First-principles data

Calculations on amorphous Hf0.8Ta0.15La0.05O2.05 with r²SCAN+rVV10 (remark: a learned potential made the glass) yield an average Born dynamical charge of hafnium of 5.02 e, an average Born dynamical charge of lanthanum of 4.40 e, an average Born dynamical charge of oxygen of -2.50 e and an average Born dynamical charge of tantalum of 5.89 e. Calculations on amorphous Hf0.67Sc0.33O1.83 with r²SCAN+rVV10 (remark: a learned potential made the glass) yield an average Born dynamical charge of hafnium of 4.97 e, an average Born dynamical charge of oxygen of -2.49 e and an average Born dynamical charge of scandium of 3.82 e. Calculations on amorphous Ge31Te50Se19 with r²SCAN+rVV10 (remark: a learned potential made the glass) yield an average Born dynamical charge of germanium of 2.24 e, an average Born dynamical charge of selenium of -1.73 e and an average Born dynamical charge of tellurium of -0.70 e. With r²SCAN+rVV10, we obtain for amorphous Hf78Ta22 oxide (remark: a learned potential made the glass) an average Born dynamical charge of hafnium of 5.08 e, an average Born dynamical charge of oxygen of -2.50 e and an average Born dynamical charge of tantalum of 5.86 e.